First-principles data

the reaction N(CH3)3* → CH3N(CH2)CH3* + H* on Al/Co-terminated CoAl(110) was studied in RPBE//rev-vdW-DF2 (remark: not checked against measurements), where its reaction energy E_rxn, non-interacting separate adsorbates equals -0.10 eV. Br atom transfer from adsorbed SiHBr2 to the Si-terminated C54-TiSi2(111) surface, leaving SiHBr* was studied in optB88-vdW//rev-vdW-DF2 (remark: not checked against measurements), where its reaction energy E_rxn, non-interacting separate adsorbates equals -0.11 eV. Within rev-vdW-DF2, the reaction SiCl3CH3* → CH3* + SiCl3* on Mo(110) (remark: not checked against measurements) is found to have a reaction energy E_rxn, non-interacting separate adsorbates of -1.62 eV. Within r2SCAN+rVV10, the reaction HexSH → C6H13S* + H* (HexSH = hexanethiol) on clean (0001) surface of ruthenium (1.01 nm² of surface per supercell) (remark: not checked against measurements) is found to have a ΔEr for forming the adsorbed products from the non-interacting reactants of -3.76 eV. Within RPBE//rev-vdW-DF2, the reaction CpH* → (Cp)* + H* on Ni/Si-terminated NiSi(010) (axes b < a < c) (remark: not checked against measurements) is found to have a reaction energy E_rxn, non-interacting separate adsorbates of 0.05 eV. Within rev-vdW-DF2, the ligand-loss step Al(CH3CH(CH2)CH3)Cl_ads → AlCl_ads + CH3CH(CH2)CH3_ads on the Al/Sc-terminated Al3Sc(111) slab (remark: this method puts whole depositions too far uphill) is found to have a reaction energy E_rxn, non-interacting separate adsorbates of 0.42 eV. Within RPBE//rev-vdW-DF2, the CH2CHCHCH2 + O → CH2CHCCH2 + OH reaction with all species adsorbed on Rh(111) (remark: not checked against measurements) is found to have a reaction energy E_rxn, non-interacting separate adsorbates of 0.40 eV. The reaction HfI4 → HfI4* (between the inhibitors) at a full inhibitor layer of pyridine (bound by pyridine → C5H4N* + ½ H2; 4.7 per nm²), less one molecule per cell, on clean (110) surface of tungsten (1.48 nm² of surface per supercell) was studied in rev-vdW-DF2//r2SCAN+rVV10 (remark: not checked against measurements; the inhibitors move aside, over an unknown barrier), where its ΔEr for forming the adsorbed products from the non-interacting reactants equals -1.89 eV. cleavage of iodine from surface-bound SiI3CH2CHCH2, with SiI2CH2CHCH2 and I both staying adsorbed, on NiSi2(111) terminated by silicon was studied in optB88-vdW//rev-vdW-DF2 (remark: not checked against measurements), where its reaction energy E_rxn, non-interacting separate adsorbates equals -1.19 eV. Within r2SCAN+rVV10//rev-vdW-DF2, the decomposition of adsorbed cyclo[CCH2CHCHCHCHCHCH] to adsorbed cyclo[CCH2CCHCHCHCHCH] and adsorbed H on Si-terminated PtSi(011) (cell axes b < a < c) (remark: not checked against measurements) is found to have a reaction energy E_rxn, non-interacting separate adsorbates of 0.29 eV. Within HSE06-D3(BJ)//r2SCAN+rVV10, the reaction N-H* + HfCp(NMe2)3 → N-Hf(C5H5)(NMe2)2* + HNMe2 (HfCp(NMe2)3 = (cyclopentadienyl)tris(dimethylamido)hafnium) at a full inhibitor layer of 1,2,4-triazole (bound by triazole + NH2* → C2H2N3* + NH3; 3.4 per nm²) on non-crystalline Si3N4 with 4.3 surface NH2 and 4.3 surface NH per square nanometer (1.16 nm² of surface per supercell) (remark: not checked against measurements; its edge-sharing tetrahedra may be unusually reactive; one patch of a glass that a learned potential made; the separated products may be too high; the slab has a lower form) is found to have a reaction energy from the separated reactants to the separated products of -0.25 eV. Within r2SCAN+rVV10//rev-vdW-DF2, SiH3SiH2(ads) → SiH3(ads) + SiH2(ads) on Si-terminated t-MoSi2(112) (remark: not checked against measurements) is found to have a reaction energy E_rxn, non-interacting separate adsorbates of -0.58 eV. the surface step CHNH(ads) → HCN(ads) + H(ads) on CsCl-structured RuSi(110) with mixed Ru/Si termination was studied in r2SCAN+rVV10//rev-vdW-DF2 (remark: not checked against measurements), where its reaction energy E_rxn, non-interacting separate adsorbates equals 0.58 eV. The reaction BH2* → BH* + H* (decomposition of an adsorbed fragment; the group's H moves to a surface Si atom that is three or more bonds from its site, and its B atom bonds to a surface Si atom that is two bonds from its site) at the two atoms of one dimer (Si-BH2 and Si-H) on otherwise bare Si(001)-(2×1) with one Ge atom immediately beneath the site (slab model with a 2.36 nm² lateral cell) was studied in HSE06-D3(BJ)//r2SCAN+rVV10 (remark: not checked against measurements; the surface rearranged as it relaxed), where its reaction energy to the product at the most stable site found equals -0.71 eV. the surface reaction SiF2CH3(a) → CH3(a) + SiF2(a) over Ni-terminated Ni2Si(100) (δ phase, axes b < a < c) was studied in RPBE//rev-vdW-DF2 (remark: not checked against measurements), where its reaction energy E_rxn, non-interacting separate adsorbates equals 0.42 eV. The reaction O-HfCl3* + O → O-HfOCl2* + Cl (ligand's substitution by a radical; following O-H* + HfCl4 → O-HfCl3* + HCl; the grafted Hf is bonded to one O and one OH of the surface) on α-cristobalite SiO2(101) surface with a single-silanol density of 4.9 nm⁻² (slab model with a 1.63 nm² lateral cell) was studied in ωB97M-V//r2SCAN+rVV10 (remark: not checked against measurements), where its reaction energy from separated reactants to separated products equals 0.37 eV. cleavage of hydrogen from surface-bound CH2NH, with CHNH and H both staying adsorbed, on TaSi2(10-12) terminated by silicon was studied in optB88-vdW//rev-vdW-DF2 (remark: not checked against measurements; the surface itself rearranges), where its reaction energy E_rxn, non-interacting separate adsorbates equals 0.22 eV. CHC* → CH* + C* on Si-terminated NbSi2(10-12) was studied in optB88-vdW//rev-vdW-DF2 (remark: not checked against measurements), where its reaction energy E_rxn, non-interacting separate adsorbates equals 0.35 eV. Within rev-vdW-DF2, the reaction SiH2F2* → SiHF2* + H* on Si-terminated IrSi(011) (axes b < a < c) (remark: not checked against measurements) is found to have a reaction energy E_rxn, non-interacting separate adsorbates of -1.60 eV. Within r2SCAN+rVV10//rev-vdW-DF2, the bond scission of adsorbed CNH that gives CN* and H* on iridium (111) (remark: not checked against measurements) is found to have a reaction energy E_rxn, non-interacting separate adsorbates of 0.30 eV. The ligand transfer F* + TiCl4 → Cl* + TiFCl3, which hands Cl to a top Al atom (originally bonded to 3 O and 3 F) on fluorinated α-Al2O3(0001) with 15.3×10¹⁴ F/cm² (periodic surface cell, 1.37 nm² in area) was studied in r2SCAN+rVV10 (remark: not checked against measurements; a surface atom is also pulled from its site; the product has a lower form), where its reaction energy from the separated reactants to the separated products equals 2.93 eV and its desorption energy (E_des) of the gas-phase product equals 1.50 eV. The reaction GeH3* + H* → GeH2* + H2(g) (elimination from an adsorbed fragment; the group's H leaves with the other site's H) at two bonded surface atoms (Si-GeH3 and Si-H) on H-covered Si(110) surface, apart from the reacting sites (slab model with a 1.25 nm² lateral cell) was studied in HSE06-D3(BJ)//r2SCAN+rVV10 with a CCSD(T) cluster correction (remark: not checked against measurements; the path's product lies well above the lowest), where its reaction energy to the separated products equals 2.59 eV, its reaction energy with products still adsorbed equals 2.54 eV and its E_des of the gaseous product equals 0.05 eV. Within optB88-vdW//r2SCAN+rVV10, the reaction BuPO3H2 → O2P(OH)Bu* + H* (by O-H scission; BuPO3H2 = butylphosphonic acid) on amorphous TiO2 with 4.1 OH per 100 Å² of surface (1.46 nm² of surface per supercell) (remark: not checked against measurements; one patch of a glass that a learned potential made) is found to have a ΔEr for forming the adsorbed products from the non-interacting reactants of -2.36 eV. The reaction O-[C6H11]* + Ru(EtCp)2 → O-Ru(EtCp)* + [C6H11]EtCp (Ru(EtCp)2 = bis(ethylcyclopentadienyl)ruthenium) at a full inhibitor layer of 3-hexyne (bound by hexyne + H* → C6H11*; 3.0 per nm²), less one molecule per cell, on hydroxylated monoclinic ZrO2(-111), with 4.5 bridging OH per nm² (1.33 nm² cell) was studied in optB88-vdW//r2SCAN+rVV10 (remark: not checked against measurements; other bonds change too; the reference layer relaxed to a lower form), where its ΔEr for forming the adsorbed products from the non-interacting reactants equals 1.17 eV. Within r2SCAN+rVV10, the etch step HCl(g) → Cl (on 1 Al) + H (on 1 N) (HCl splitting its H-Cl bond, starting over Al and N) on uncovered AlN (10-10) crystal face (simulation box with 0.93 nm² in-plane area) (remark: not checked against measurements) is found to have an energy change on forming the product from the separated reactants of -3.29 eV and an energy of the same dissociation (from the separated reactants to its lowest product found, which may be bonded otherwise than in the equation) of -3.51 eV. Within RPBE//r2SCAN+rVV10, the reaction O-H* + O-GaMe2* → (O)2GaMe* + CH4 (later ligand exchange; following O-H* + GaMe3 → O-GaMe2* + CH4; the grafted Ga is bonded to one O and one OH of the surface) on hydroxylated β-Ga2O3(010), with 5.8 terminal OH and 5.8 bridging OH per nm² (1.37 nm² cell) (remark: not checked against measurements) is found to have a reaction energy to the separated products of -1.01 eV, a reaction energy including product desorption, at the best site found of -0.92 eV, a reaction energy with products still adsorbed of -0.86 eV and an E_des of the gaseous product of -0.15 eV. Within r2SCAN+rVV10//rev-vdW-DF2, decomposition of adsorbed Ti(NH)F4 to adsorbed TiF4 and adsorbed NH on N/Ti-terminated TiN(100) (remark: this method puts whole depositions too far uphill) is found to have a reaction energy E_rxn, non-interacting separate adsorbates of 0.90 eV. Within PBE0-D3(BJ) on r2SCAN+rVV10 geometries, the reaction Si-H + HF → Si-F + H2 of one molecule with one Si-H bond in amorphous Si44N62H26 (a model of SiN:H at 20 at.% H concentration) (scissile bond 1.48 Å, one site picked for a low-lying TS, Si reaction center bound to H (1.48 Å), N (1.71 Å), N (1.76 Å) and N (1.79 Å), departing H bound to 1 Si) (remark: the same calculation in r2SCAN+rVV10 missed its lab check on reaction energies; the glass is a bond-switching model) is found to have an energy of reaction (referenced to the free gas and pristine glass, with the byproduct desorbed to the gas phase, negative when favorable) of -1.30 eV. Within optB88-vdW//rev-vdW-DF2, the reaction Zr(CH3NCH2)(N(CH3)2)2(Cp)* → Zr(N(CH3)2)2(Cp)* + CH3NCH2* on Si-terminated ZrSi2(021) (axes c < a < b) (remark: this method puts whole depositions too far uphill) is found to have a reaction energy E_rxn, non-interacting separate adsorbates of -0.62 eV. The ligand transfer F* + SiCl3(CH3) → Cl* + SiFCl2(CH3), which hands Cl to a top Hf atom (originally bonded to 5 F and 3 O) on fluorinated (-111) facet of m-HfO2 carrying 18.3 F per square nanometre (periodic surface cell, 1.31 nm² in area) was studied in rev-vdW-DF2//r2SCAN+rVV10 (remark: not checked against measurements; the product has a lower form; the starting site has a lower form; the surface is metastable, as it has a lower form), where its reaction energy from the separated reactants to the separated products equals 0.81 eV and its desorption energy (E_des) of the gas-phase product equals 0.84 eV. Within RPBE//rev-vdW-DF2, the reaction RhCl(PF3)2* + AlI3* → Rh(PF3)2* + AlClI3* on Al/Rh-terminated RhAl(110) (remark: this method puts whole depositions too far uphill) is found to have a reaction energy E_rxn, non-interacting separate adsorbates of -0.66 eV. the reaction Ir(acac)(CO)2* → Ir(CH3C(O)CHC(CH2)O)(CO)2* + H* on Al/Ir-terminated IrAl(110) (acac: acetylacetonate) was studied in r2SCAN+rVV10//rev-vdW-DF2 (remark: this method puts whole depositions too far uphill), where its reaction energy E_rxn, non-interacting separate adsorbates equals -0.60 eV.